First-principles data

We ran rev-vdW-DF2 on the band of the C-H stretch of CH3 bonded to two Mo and Pt (the 2nd highest in wavenumber of 3 such; one mode per cell) at the reacting site after the step Pt(MeCp)Me3 → Pt(MeCp)Me2* + Me* on uncovered (110) face of molybdenum (1.1 nm² cell) (remark: other bonds also changed, which the equation doesn't show; the product may have lower forms) and found that its avg. bond length (stretching bonds) is 1.114 Å.
We ran rev-vdW-DF2 on the band of the Al-O stretch of OH bonded to two Al and Mo (mixed with the Al-O stretch of O bonded to two Al and Mo; one mode per cell) at the reacting site after the step O-H* + O-MoF5* → (O)2MoF4* + HF (earlier: MoF6 binds at O-H and loses F as HF) on hydroxylated α-Al2O3(0001) with a bridging OH density of 15.3 nm⁻² (1.4 nm² cell) (remark: the product may have lower forms) and found that its avg. bond length (stretching bonds) is 1.847 Å.
We ran GGA-PBEsol on the band of the antisymmetric C-H stretch of CH2 bonded to C and N (mixed with the symmetric C-H stretch of CH3 bonded to C; the higher in wavenumber of 2 such; one mode per cell) at the reacting site before the step (O)2Hf(NEtMe)2* + H2O → (O)2Hf(NEtMe)(OH)* + HNEtMe (earlier: Hf(NEtMe)4 binds at O-H and loses NEtMe as HNEtMe, then the grafted group loses NEtMe as HNEtMe to another O-H) on amorphous SiO2 with a surface OH density of 4.1 nm⁻² (1.5 nm² cell) (remark: one small patch, and a learned potential made the glass) and found that its avg. bond length (stretching bonds) is 1.110 Å.
When the band of the Ge-H stretch of GeH2 bonded to C and Si (the higher in wavenumber of 2 such; one mode per cell) at the reacting site after the step GeH3CH3(g) → GeH2CH3* + H* (at the two atoms of one dimer (bare Si and bare Si)) on clean (2 × 1) Si(001) surface (2.4 nm² cell) is calculated with GGA-PBEsol (remark: the product may have lower forms), the avg. bond length (stretching bonds) is 1.539 Å.
When the band of the antisymmetric Hf-O stretch of O bonded to three Hf (the 2nd highest in wavenumber of 3 such; one mode per cell) at the reacting site before the step O-H* + (O)2HfCl2* → (O)3HfCl* + HCl (earlier: HfCl4 binds at O-H and loses Cl as HCl, then the grafted group loses Cl as HCl to another O-H; one surface proton had also moved) on hydroxyl-covered monoclinic HfO2(001) with 7.6 bridged OH groups per nm² (1.1 nm² cell) is calculated with GGA-PBEsol, the avg. bond length (stretching bonds) is 2.037 Å.
When the band of the antisymmetric N-H stretch of weakly hydrogen-bonded NH2 bonded to Hf and Si (one mode per cell) at the reacting site before the step N-H* + N-HfCl3* → (N)2HfCl2* + HCl (earlier: HfCl4 binds at N-H and loses Cl as HCl) on β-Si3N4(0001) with 6.0 NH2 and 6.0 NH per nm² (1.5 nm² cell) is calculated with r2SCAN+rVV10, the avg. bond length (stretching bonds) is 1.013 Å, the Cartesian spring constant between the bonded atoms along the internuclear axis is 41.1 eV/Å² and the d_HB(H···Cl/N) is 2.49 Å.
We ran r2SCAN+rVV10 on the band of the O-H stretch of hydrogen-bonded OH bonded to Ga (one mode per cell) at the reacting site after the step O-H* + O-AlMe2* → (O)2AlMe* + CH4 (earlier: AlMe3 monomer binds at O-H and loses Me as CH4) on amorphous InGaZnO4 with a surface OH density of 6.9 nm⁻² (1.2 nm² cell) (remark: one small patch, and a learned potential made the glass; the product may have lower forms) and found that its avg. bond length (stretching bonds) is 0.969 Å and its hydrogen-to-oxygen distance in the hydrogen bond is 2.18 Å.
We ran r2SCAN+rVV10 on the band of the antisymmetric Si-C stretch of CH3 bonded to Si (one mode per cell) at the reacting site after the step SiMe3* → SiMe2* + Me* (earlier: SiMe3(NMe2) dissociates at its bond to NMe2) on uncovered (111) face of aluminum (1.1 nm² cell) (remark: the product may have lower forms) and found that its avg. bond length (stretching bonds) is 1.920 Å and its Cartesian spring constant between the bonded atoms along the internuclear axis is 10.6 eV/Å².
We ran GGA-PBEsol on the band of the antisymmetric C-H stretch of CH3 bonded to O (2 modes per cell) at the reacting site before the step OMe* → H2C=O* + H* (earlier: OMe is adsorbed alone) on uncovered (0001) face of ruthenium (1.0 nm² cell) and found that its avg. bond length (stretching bonds) is 1.103 Å.
We ran GGA-PBEsol on the band of the antisymmetric C-H stretch of CH3 bonded to N (the higher in wavenumber of 2 such; 3 modes per cell) at the reacting site after the step O-H* + Hf(NMe2)4 → O-Hf(NMe2)3* + HNMe2 on Si0.5Ge0.5(100), with OH on each dimer's Si and H on its Ge, on alternate sides of the row (1.2 nm² cell) (remark: one random arrangement of the alloy; the product may have lower forms) and found that its avg. bond length (stretching bonds) is 1.104 Å.
We ran rev-vdW-DF2 on the band of the antisymmetric B-H stretch of BH2 bonded to two Ge (one mode per cell) at the reacting site after the step B2H6(g) → BH3* + BH3(g) (at two bonded surface atoms (bare Ge and bare Ge)) on (110)-oriented germanium with hydrogen surface termination outside the reaction site (1.4 nm² cell) (remark: the product may have lower forms) and found that its avg. bond length (stretching bonds) is 1.201 Å.
We ran GGA-PBEsol on the band of the antisymmetric C-H stretch of CH3 bonded to C (one mode per cell) at the reacting site before the step Et* + H* → C2H6 (earlier: C2H6 dissociates at a bond to H) on uncovered (111) face of rhodium (1.0 nm² cell) and found that its avg. bond length (stretching bonds) is 1.102 Å.
We ran rev-vdW-DF2 on the band of the In-Cl stretch of Cl bonded to In (one mode per cell) at the reacting site after the step HfCl4 → HfCl3* + Cl* on bare InP(110) (1.5 nm² cell) (remark: the product may have lower forms) and found that its avg. bond length (stretching bonds) is 2.404 Å.
We ran GGA-PBEsol on the band of the antisymmetric C-H stretch of CH3 bonded to N (3 modes per cell) at the reacting site after the step O-H* + Hf(NMe2)4 → O-Hf(NMe2)3* + HNMe2 on hydroxylated MgO(111), with 13.1 bridging OH per nm² (0.9 nm² cell) (remark: the product may have lower forms) and found that its avg. bond length (stretching bonds) is 1.106 Å.
We ran r2SCAN+rVV10 on the band of the Hf-O stretch of OH bonded to Hf and Zn (one mode per cell) at the reacting site after the step O-H* + HfCl4 → O-HfCl3* + HCl on ZnO(0001) (wurtzite, hydroxylated, bridging OH 5.6/nm²) (1.1 nm² cell) (remark: the slab has an unscreened polarization field; the product may have lower forms) and found that its avg. bond length (stretching bonds) is 1.997 Å and its Cartesian spring constant between the bonded atoms along the internuclear axis is 15.0 eV/Å².
We ran rev-vdW-DF2 on the band of the O-H stretch of OH bonded to Al (one mode per cell) on (3 OH + H2O)/AlN(0001) with one adsorbate atop every surface Al (1.0 nm² cell) (remark: the slab has an unscreened polarization field) and found that its avg. bond length (stretching bonds) is 0.973 Å.
We ran rev-vdW-DF2 on the band of the antisymmetric La-O stretch of O bonded to three La and Mo (mixed with the La-O stretch of O bonded to La and Mo; 2 modes per cell) at the reacting site after the step MoO2Cl2 → MoO2Cl* + Cl* on bare hexagonal La2O3(0001) (1.2 nm² cell) (remark: the product may have lower forms) and found that its avg. bond length (stretching bonds) is 2.354 Å.
When the band of the Hf-O stretch of O bonded to Hf and two W (mixed with the W-O stretch of O bonded to Hf and two W; one mode per cell) at the reacting site after the step HfCl4 → HfCl3* + Cl* on W(110)-(2×1)-O surface, 0.5 ML O in threefold hollows (1.1 nm² cell) is calculated with GGA-PBEsol (remark: the product may have lower forms), the avg. bond length (stretching bonds) is 1.977 Å.